Relaxed structures from a DFT study of interstitial Mg at the perfect basal screw dislocation in AlN (P63mc)

They can include metastable forms and reference structures, such as a clean host or a free molecule. Learned potentials proposed many of the starting structures, and made any amorphous part.

The defect in the dipole's cell (Al288MgN288, charge -1, net moment 1 μB), relaxed in r2SCAN:
577
Lattice="16.2484 -14.9327 1.5532 16.1962 14.9327 -1.5536 0 0 12.4276" pbc="T T T"
N 22.729 7.209 -0.714
Al 10.13 7.751 -0.586
Al 20.938 7.771 -0.492
N 20.934 9.671 -0.471
Al 11.933 10.228 -0.451
N 20.988 4.682 -0.354
Al 11.943 5.275 -0.371
N 11.927 7.169 -0.429
N 17.327 7.174 -0.36
Al 15.534 7.76 -0.352
N 15.532 9.656 -0.365
Al 17.326 10.248 -0.362
N 15.546 4.684 -0.255
Al 17.343 5.276 -0.262
N 17.322 12.144 -0.303
Al 15.528 12.732 -0.283
Al 23.917 2.948 -0.193
N 11.924 2.188 -0.139
Al 15.535 2.785 -0.084
N 17.316 2.191 -0.032
Al 20.944 2.759 0.039
Al 29.093 2.789 0.085
N 15.552 -0.3 0.157
Al 11.956 0.286 0.174
Al 17.342 0.292 0.166
N 25.573 2.114 0.209
N 3.775 2.191 0.166
N 17.348 -2.795 0.33
Al 15.56 -2.196 0.289
N 20.897 -0.367 0.305
N 11.968 -2.787 0.356
N 10.196 -0.31 0.353
Al 10.176 -2.197 0.491
Al 20.931 -2.236 0.456
Al 22.669 0.221 0.514
N 22.546 2.031 0.532
Al 7.443 2.779 0.514
Al 25.502 5.308 0.507
N 10.177 -5.239 0.594
N 7.441 4.674 0.585
Al 22.762 -4.674 0.669
N 22.749 -2.767 0.682
N 23.747 4.667 0.803
Al 23.657 7.75 0.819
N 26.382 -5.285 0.944
Al 6.539 -4.684 0.9
N 6.521 -2.779 0.941
Al 26.395 -2.229 1.047
Al 9.225 5.262 0.963
N 9.213 7.16 0.952
N 20.028 7.168 1.081
Al 12.835 7.755 1.131
N 12.837 9.645 1.111
Al 20.028 10.242 1.102
N 28.187 -2.818 1.182
Al 4.731 -2.208 1.156
N 26.429 -0.359 1.173
N 9.175 2.182 1.249
N 12.847 4.682 1.21
Al 20.054 5.266 1.199
N 14.629 7.17 1.201
Al 18.234 7.757 1.182
N 18.231 9.656 1.182
Al 14.629 10.242 1.188
Al 6.479 0.315 1.287
Al 28.191 0.277 1.343
N 18.245 4.687 1.302
Al 14.64 5.275 1.277
N 14.63 12.136 1.256
Al 18.224 12.731 1.257
N 4.717 -0.31 1.356
N 31.779 -0.304 1.401
Al 1.12 0.294 1.435
Al 12.836 2.787 1.4
N 14.618 2.192 1.48
Al 18.204 2.782 1.517
N 14.681 -12.744 1.615
N 19.944 2.163 1.59
N 28.228 2.178 1.624
Al 18.244 -12.143 1.668
N 12.868 -0.302 1.744
Al 14.649 0.292 1.69
Al 26.464 2.788 1.729
N 12.888 -10.243 1.842
N 18.261 -10.244 1.818
Al 14.675 -9.654 1.808
N 18.22 -0.32 1.752
Al 20.009 0.276 1.815
Al 4.682 2.797 1.763
Al 20.05 -9.649 1.922
N 14.669 -7.758 1.894
Al 12.876 -7.163 1.948
Al 18.254 -7.175 1.93
N 18.253 -5.284 1.938
Al 14.665 -4.684 1.914
N 14.66 -2.79 1.854
Al 12.869 -2.196 1.886
Al 18.244 -2.21 1.885
Al 9.22 0.268 1.898
N 6.434 2.167 1.929
N 20.051 -7.756 2.028
N 12.873 -5.27 1.978
Al 20.048 -4.707 2.03
N 20.027 -2.826 2.002
N 26.413 4.683 2.013
N 9.271 -7.73 2.103
N 9.238 -2.775 2.087
Mg 23.759 2.197 2.122
Al 6.506 5.26 2.128
N 23.672 -5.28 2.242
Al 9.252 -4.676 2.163
N 23.711 -0.266 2.182
Al 23.668 -7.18 2.255
Al 23.678 -2.184 2.26
N 7.46 -5.271 2.43
N 22.745 7.116 2.389
Al 25.466 -4.696 2.483
Al 7.454 -2.194 2.481
Al 22.77 5.182 2.455
Al 10.13 7.75 2.521
N 25.46 -2.801 2.569
N 10.156 4.675 2.564
Al 20.951 7.737 2.61
N 20.945 9.646 2.633
N 3.819 -2.792 2.711
N 7.499 -0.299 2.696
Al 25.529 0.219 2.742
Al 11.943 5.275 2.736
N 11.927 7.169 2.679
N 17.32 7.175 2.741
N 15.529 9.656 2.742
Al 11.931 10.229 2.657
Al 17.325 10.245 2.741
Al 29.083 -2.211 2.761
Al 10.151 2.79 2.791
N 15.532 4.685 2.848
N 20.963 4.65 2.757
Al 17.327 5.279 2.836
Al 15.529 7.761 2.752
N 17.32 12.142 2.802
Al 15.527 12.731 2.825
N 29.095 -0.317 2.892
N 2.025 -0.303 2.964
Al 3.806 0.302 2.957
Al 30.876 0.286 2.971
N 11.924 2.188 2.967
Al 15.511 2.786 3.023
N 17.279 2.186 3.076
Al 20.894 2.733 3.114
N 17.355 -12.742 3.199
Al 15.569 -12.148 3.19
N 25.507 2.118 3.185
Al 29.101 2.787 3.196
N 15.574 -10.249 3.346
N 15.54 -0.304 3.267
Al 11.956 0.287 3.28
Al 17.327 0.289 3.275
N 3.777 2.192 3.274
Al 17.362 -9.655 3.381
Al 11.993 -9.645 3.43
N 17.345 -2.798 3.443
Al 15.556 -2.199 3.398
N 20.889 -0.377 3.416
N 20.959 -10.237 3.475
N 17.358 -7.762 3.474
N 11.972 -7.747 3.506
Al 15.566 -7.168 3.451
N 15.563 -5.275 3.469
Al 11.967 -4.685 3.538
Al 17.356 -4.689 3.485
N 11.964 -2.793 3.463
N 10.196 -0.308 3.458
N 22.508 2.015 3.549
Al 20.962 -7.175 3.604
N 20.965 -5.28 3.603
Al 10.176 -2.193 3.596
Al 20.925 -2.243 3.565
Al 7.443 2.781 3.622
Al 25.45 5.258 3.628
Al 10.173 -7.163 3.654
N 10.172 -5.264 3.698
Al 22.662 0.2 3.693
N 7.441 4.675 3.692
N 22.754 -7.775 3.781
Al 22.758 -4.683 3.777
N 22.742 -2.783 3.788
Al 23.65 7.762 3.906
Al 6.537 -4.676 4.002
N 6.52 -2.776 4.044
N 26.381 -5.287 4.051
N 23.685 4.627 4.054
Al 9.226 5.261 4.071
N 9.214 7.159 4.06
Al 26.391 -2.23 4.166
N 20.014 7.171 4.178
Al 12.833 7.758 4.239
N 12.834 9.649 4.22
Al 20.023 10.246 4.199
N 28.184 -2.814 4.291
Al 4.73 -2.205 4.26
N 26.422 -0.352 4.296
N 12.844 4.682 4.318
Al 20.013 5.271 4.291
N 14.626 7.173 4.308
Al 18.223 7.761 4.282
N 18.226 9.659 4.286
Al 14.626 10.245 4.294
Al 6.48 0.318 4.394
N 9.176 2.184 4.356
N 18.214 4.69 4.401
Al 14.636 5.277 4.385
N 14.626 12.139 4.363
Al 18.222 12.732 4.362
N 4.719 -0.308 4.462
N 31.779 -0.304 4.511
Al 1.119 0.293 4.542
Al 28.183 0.277 4.456
Al 12.831 2.788 4.51
N 14.61 2.192 4.593
Al 18.169 2.787 4.611
N 14.684 -12.747 4.727
N 19.905 2.175 4.673
N 28.186 2.18 4.713
Al 26.413 2.788 4.747
Al 18.247 -12.143 4.779
Al 14.644 0.292 4.8
Al 23.629 2.734 4.764
N 18.263 -10.244 4.927
Al 14.68 -9.652 4.917
N 12.864 -0.303 4.851
N 18.216 -0.316 4.861
Al 20.001 0.291 4.919
Al 4.683 2.798 4.872
N 12.897 -10.247 4.952
Al 20.052 -9.649 5.03
N 14.669 -7.756 5.001
Al 18.257 -7.171 5.039
N 18.256 -5.279 5.047
Al 14.665 -4.682 5.022
N 14.658 -2.789 4.963
Al 12.867 -2.197 4.992
Al 18.244 -2.206 4.995
Al 9.221 0.27 5.005
N 6.435 2.168 5.037
N 20.052 -7.758 5.136
Al 12.875 -7.161 5.054
N 12.873 -5.269 5.083
Al 20.051 -4.696 5.146
N 20.033 -2.809 5.125
N 26.408 4.681 5.109
N 9.249 -7.761 5.21
N 9.239 -2.771 5.19
Al 6.507 5.26 5.236
Al 9.252 -4.672 5.261
N 23.683 -0.329 5.274
Al 23.668 -7.182 5.364
N 23.672 -5.282 5.351
Al 23.668 -2.211 5.376
N 7.461 -5.264 5.522
Al 22.683 5.339 5.539
N 22.706 7.226 5.473
Al 25.467 -4.699 5.593
Al 7.454 -2.19 5.586
Al 10.131 7.75 5.63
N 25.458 -2.808 5.678
N 10.157 4.675 5.673
Al 20.915 7.78 5.711
N 20.928 9.677 5.74
N 3.817 -2.79 5.81
N 7.5 -0.297 5.802
Al 25.431 0.279 5.806
Al 11.943 5.274 5.845
N 11.927 7.168 5.786
N 17.317 7.18 5.849
N 15.526 9.66 5.848
Al 11.926 10.241 5.763
Al 17.321 10.251 5.846
Al 29.08 -2.201 5.869
Al 10.151 2.789 5.901
N 20.909 4.708 5.852
Al 17.321 5.284 5.946
Al 15.525 7.765 5.86
N 17.317 12.147 5.907
Al 15.524 12.737 5.93
N 29.091 -0.307 5.999
N 15.529 4.687 5.957
N 2.024 -0.302 6.071
Al 3.805 0.303 6.063
Al 30.869 0.294 6.077
N 11.924 2.19 6.078
N 25.309 2.2 6.135
Al 15.509 2.789 6.134
N 17.279 2.193 6.19
N 22.558 2.171 6.244
Al 20.84 2.797 6.158
N 17.352 -12.742 6.307
Al 15.566 -12.146 6.301
Al 29.063 2.802 6.293
N 15.541 -0.301 6.375
Al 11.956 0.288 6.389
Al 17.328 0.296 6.384
N 3.775 2.193 6.381
N 15.578 -10.247 6.454
Al 17.363 -9.652 6.488
Al 11.982 -9.64 6.527
Al 15.556 -2.196 6.505
N 20.931 -0.312 6.523
N 20.96 -10.237 6.583
N 17.36 -7.759 6.581
N 11.966 -7.741 6.607
Al 15.567 -7.165 6.558
N 15.564 -5.272 6.575
Al 11.967 -4.681 6.642
Al 17.357 -4.683 6.593
N 11.965 -2.79 6.569
N 17.345 -2.791 6.553
N 10.196 -0.305 6.565
Al 10.168 -7.153 6.744
Al 20.961 -7.176 6.712
N 20.965 -5.283 6.711
Al 10.177 -2.19 6.701
Al 20.948 -2.201 6.677
Al 22.704 0.334 6.726
Al 7.443 2.78 6.73
Al 25.433 5.319 6.704
N 10.172 -5.255 6.792
N 7.441 4.675 6.8
N 22.754 -7.776 6.89
Al 22.757 -4.687 6.889
N 22.74 -2.794 6.903
N 23.621 4.837 7.044
Al 23.644 7.803 7.002
Al 6.532 -4.672 7.103
N 6.519 -2.771 7.146
N 26.382 -5.289 7.159
Al 9.226 5.261 7.179
N 9.215 7.158 7.168
Al 26.382 -2.188 7.258
N 20.005 7.2 7.29
Al 12.834 7.759 7.345
N 12.834 9.651 7.322
Al 20.014 10.262 7.309
N 28.172 -2.798 7.395
Al 4.728 -2.204 7.363
N 26.396 -0.292 7.359
Al 23.615 2.95 7.443
N 12.847 4.683 7.428
Al 20.004 5.303 7.408
N 14.628 7.174 7.418
Al 18.214 7.773 7.392
N 18.219 9.669 7.393
Al 14.625 10.249 7.401
Al 6.479 0.316 7.501
Al 28.161 0.313 7.549
N 9.175 2.183 7.465
N 18.217 4.698 7.511
Al 14.639 5.277 7.497
N 14.622 12.146 7.468
Al 18.219 12.738 7.468
N 4.718 -0.307 7.567
N 31.774 -0.299 7.615
Al 1.114 0.296 7.647
Al 12.835 2.788 7.621
N 14.618 2.195 7.708
Al 18.19 2.796 7.716
N 14.658 -12.739 7.828
N 19.947 2.207 7.76
N 28.121 2.215 7.793
Al 18.244 -12.141 7.886
Al 14.647 0.295 7.909
Al 26.296 2.834 7.884
N 12.892 -10.234 8.047
N 18.263 -10.244 8.035
Al 14.675 -9.649 8.019
N 12.867 -0.3 7.959
N 18.236 -0.302 7.963
Al 20.024 0.315 8.027
Al 4.683 2.798 7.979
Al 20.051 -9.65 8.138
N 14.668 -7.752 8.105
Al 18.259 -7.167 8.147
Al 14.665 -4.68 8.128
N 14.659 -2.786 8.071
Al 12.868 -2.194 8.099
Al 18.252 -2.196 8.1
Al 9.22 0.266 8.114
N 6.434 2.167 8.144
N 20.051 -7.759 8.244
Al 12.875 -7.157 8.155
N 12.873 -5.264 8.187
N 18.26 -5.275 8.154
Al 20.055 -4.685 8.248
N 20.041 -2.794 8.223
N 26.392 4.737 8.19
N 9.249 -7.71 8.306
N 9.241 -2.762 8.293
N 23.716 -0.294 8.342
Al 6.507 5.259 8.343
Al 9.255 -4.66 8.361
Al 23.67 -7.181 8.472
N 23.677 -5.283 8.458
Al 23.672 -2.18 8.467
N 7.463 -5.232 8.625
Al 22.7 5.427 8.603
N 22.696 7.302 8.57
Al 25.469 -4.687 8.694
Al 7.452 -2.196 8.694
Al 10.13 7.753 8.735
N 25.463 -2.791 8.776
N 10.157 4.674 8.78
Al 20.907 7.808 8.821
N 20.918 9.698 8.849
N 3.813 -2.777 8.917
N 7.498 -0.3 8.91
Al 25.481 0.272 8.944
N 11.927 7.17 8.893
Al 11.931 10.234 8.869
Al 29.075 -2.193 8.971
Al 10.151 2.789 9.008
N 20.941 4.74 8.954
Al 11.943 5.275 8.952
N 17.323 7.181 8.963
Al 15.53 7.765 8.969
N 15.528 9.66 8.954
Al 17.322 10.253 8.957
N 17.318 12.149 9.016
Al 15.524 12.737 9.035
N 29.077 -0.293 9.093
N 22.589 2.155 9.123
N 15.542 4.686 9.068
Al 17.335 5.283 9.064
N 2.021 -0.298 9.176
Al 3.804 0.301 9.169
Al 30.861 0.298 9.18
N 11.924 2.189 9.185
Al 15.532 2.788 9.245
N 17.316 2.198 9.304
Al 20.903 2.824 9.253
N 17.343 -12.739 9.411
Al 15.553 -12.143 9.402
Al 29.038 2.793 9.389
N 15.551 -0.297 9.48
Al 11.956 0.287 9.497
Al 17.341 0.298 9.489
N 25.613 2.104 9.454
N 3.773 2.192 9.487
N 15.571 -10.245 9.559
Al 17.359 -9.652 9.594
Al 11.98 -9.635 9.621
Al 15.559 -2.194 9.611
N 20.95 -0.307 9.622
N 20.96 -10.238 9.69
N 17.357 -7.758 9.686
N 11.972 -7.733 9.709
Al 15.564 -7.166 9.664
N 15.564 -5.271 9.682
Al 11.972 -4.674 9.749
Al 17.358 -4.682 9.698
N 11.969 -2.784 9.677
N 17.348 -2.789 9.655
N 10.196 -0.307 9.674
Al 20.963 -7.175 9.815
Al 10.182 -7.121 9.839
N 20.969 -5.281 9.812
Al 10.177 -2.194 9.811
Al 20.958 -2.195 9.778
Al 22.725 0.383 9.771
Al 7.443 2.779 9.836
Al 25.509 5.399 9.792
N 10.176 -5.231 9.895
Al 23.965 3.063 9.895
N 7.441 4.674 9.906
N 22.754 -7.776 9.996
Al 22.76 -4.68 9.989
N 22.749 -2.785 10
N 23.714 4.992 10.046
Al 23.657 7.763 10.123
Al 6.533 -4.681 10.219
N 26.382 -5.283 10.264
N 6.519 -2.775 10.258
Al 9.225 5.262 10.284
N 9.214 7.16 10.273
Al 26.39 -2.218 10.373
N 20.022 7.193 10.406
N 12.838 9.647 10.43
Al 20.018 10.26 10.425
N 28.184 -2.809 10.502
Al 4.729 -2.207 10.474
N 26.417 -0.349 10.503
N 12.85 4.682 10.533
Al 20.045 5.292 10.528
N 14.63 7.172 10.525
Al 12.836 7.756 10.452
Al 18.228 7.769 10.505
N 18.224 9.666 10.502
Al 14.63 10.244 10.509
Al 6.479 0.313 10.608
N 9.175 2.182 10.571
N 18.251 4.69 10.624
Al 14.643 5.275 10.603
N 14.631 12.139 10.576
Al 18.22 12.736 10.577
N 4.717 -0.308 10.675
N 31.773 -0.297 10.716
Al 28.173 0.291 10.669
Al 12.839 2.787 10.725
Al 1.115 0.297 10.752
N 14.623 2.194 10.808
Al 18.249 2.785 10.834
N 14.645 -12.736 10.927
N 20.039 2.195 10.89
Al 18.243 -12.141 10.989
Al 14.65 0.294 11.014
N 28.196 2.19 10.951
Al 26.402 2.781 11.046
N 18.261 -10.243 11.139
Al 14.666 -9.654 11.124
N 12.87 -0.299 11.066
N 18.244 -0.302 11.066
Al 20.039 0.295 11.13
Al 4.682 2.797 11.084
N 12.876 -10.239 11.151
Al 20.05 -9.649 11.243
N 14.665 -7.756 11.212
Al 14.664 -4.681 11.235
N 14.661 -2.787 11.176
Al 12.87 -2.193 11.207
Al 18.255 -2.2 11.203
Al 9.22 0.266 11.221
N 20.051 -7.757 11.349
Al 12.872 -7.159 11.265
Al 18.256 -7.171 11.252
N 12.871 -5.265 11.297
N 18.258 -5.28 11.258
Al 20.054 -4.695 11.346
N 20.039 -2.81 11.314
N 6.434 2.166 11.25
N 26.395 4.703 11.305
N 9.294 -7.656 11.415
N 9.24 -2.772 11.404
Al 6.506 5.259 11.449
Al 9.253 -4.676 11.477
N 23.69 -0.268 11.456
Al 23.668 -7.18 11.577
N 23.672 -5.281 11.565
Al 23.669 -2.175 11.56
N 7.461 -5.253 11.746
Al 22.77 5.31 11.716
Al 25.464 -4.694 11.802
Al 7.453 -2.199 11.802
N 25.453 -2.801 11.887
N 10.157 4.675 11.885
N 3.815 -2.779 12.031
N 7.498 -0.302 12.018
Al 25.473 0.259 12.05
Al 29.084 -2.207 12.08
Al 10.152 2.789 12.112
N 29.098 -0.313 12.207
N 2.021 -0.298 12.282
Al 3.805 0.3 12.276
Al 30.875 0.291 12.289
N 17.344 -12.739 12.514
Al 15.554 -12.146 12.502
N 15.567 -10.247 12.663
Al 17.357 -9.655 12.699
Al 11.986 -9.646 12.74
N 20.959 -10.238 12.796
N 17.356 -7.762 12.792
N 11.975 -7.744 12.825
Al 15.563 -7.169 12.77
N 15.562 -5.275 12.788
Al 17.357 -4.687 12.803
Al 20.963 -7.174 12.922
N 20.969 -5.277 12.919
Al 11.972 -4.676 12.86
Al 10.187 -7.128 12.972
N 22.754 -7.776 13.103
